According to hybrid DFT (HSE06), a configurationally random alloy of V2O4.625Te0.375 (space group Pmmn) (remark: The cell didn't keep the structure that is given, since its atoms moved up to 1.3 Å from their sites, so its values are those of a distorted form) has a calculated energy gap of 1.5 eV.